Calculated properties

Calculations on 1L-GeS in the SnS-type phase (at +2% strain along the zigzag axis with the other axis held, in a form with no polar shift, on the polar form's lattice) with GGA-PBEsol (remark: not checked against measurements) yield a total energy with respect to the polar structure of 98.61 meV per 4-atom cell.
With HSE06 on r²SCAN+rVV10 geometries, we obtain for monoclinic ZrO2 (P21/c) (in-plane lattice fixed to the polar phase's (001) plane at +1% biaxial strain, most stable orientation of this phase) (remark: not checked against measurements) a ΔE_HOMO relative to the polar Pca2_1 film, aligned at the anions of -0.06 eV and a conduction-band-minimum shift from the polar Pca21 film's value, anion-aligned of -0.32 eV.